intermetallic AuNi2Zn in I-4m2 was studied in PBEsol, where its formation energy equals -0.11 eV per atom.
GaAl3Sb3As in Pmm2 was studied in LAK, where its formation energy equals -0.30 eV per atom.
Within HSE06, LiGaSeS in I212121 is found to have a formation energy of -1.10 eV per atom.
Within PBEsol, Ca2Al3SnGe4 (calcium aluminum tin germanide) in Cm is found to have a formation energy of -0.34 eV per atom.
Within LAK, Li2SnS3 (lithium tin sulfide) in Imm2 (remark: doubtful: it includes the strain energy of another functional's geometry) is found to have a formation energy of -1.12 eV per atom.
YLiSe2 in P-3m1 was studied in PBEsol, where its formation energy equals -1.69 eV per atom.
ScAgIn in Amm2 was studied in HSE06, where its formation energy equals -0.38 eV per atom.
MgLu2O4 (magnesium lutetium oxide) in Fd-3m was studied in PBEsol, where its formation energy equals -3.25 eV per atom.
Within r²SCAN+rVV10, intermetallic NbRu in Pmmn is found to have a formation energy of 0.10 eV per atom.
Within HSE06, SnC3Si6 in Cm is found to have a formation energy of 0.35 eV per atom.
Rb4SSe in P4/mmm was studied in HSE06 (remark: doubtful: it includes the strain energy of another functional's geometry), where its formation energy equals -1.12 eV per atom.
BaPbHf2O6 (barium lead hafnium oxide) in Cm was studied in MACE-MPA-0+D3(BJ) (machine-learned potential), where its formation energy equals -3.11 eV per atom.
intermetallic La2IrAg in P4/mmm was studied in r2SCAN, where its formation energy equals -0.46 eV per atom.
Within BEEF-vdW, HfNi2P2 (hafnium nickel phosphide) in I4/mmm is found to have a formation energy of -0.73 eV per atom.
AlB2P2Sb in P3m1 was studied in PBEsol, where its formation energy equals 0.01 eV per atom.
Within r2SCAN, intermetallic Ti2Mo2Cu in I4/mmm is found to have a formation energy of -0.13 eV per atom.
Within HSE06, InAl4Sb5 (indium aluminum antimonide) in Cm is found to have a formation energy of -0.27 eV per atom.
Within vdW-DF3-opt1, RbAlCl6 (rubidium aluminum chloride) in P1 is found to have a formation energy of -1.51 eV per atom.
Within LDA, intermetallic NbTa2W3 in Cmm2 is found to have a formation energy of -0.04 eV per atom.
Within r²SCAN+rVV10, In2SeS in Cm (remark: doubtful: it includes the strain energy of another functional's geometry) is found to have a formation energy of -0.68 eV per atom.
intermetallic TiAuZnAl in F-43m was studied in r2SCAN, where its formation energy equals -0.29 eV per atom.
Within PBEsol, intermetallic SrCa3Zn2 in P4mm is found to have a formation energy of -0.14 eV per atom.
CsTlY2Se4 (cesium thallium yttrium selenide) in P-6m2 was studied in PBEsol, where its formation energy equals -1.56 eV per atom.
SrMg5Sb4 (strontium magnesium antimonide) in P-3m1 was studied in TPSS (remark: doubtful: it includes the strain energy of another functional's geometry), where its formation energy equals -0.60 eV per atom.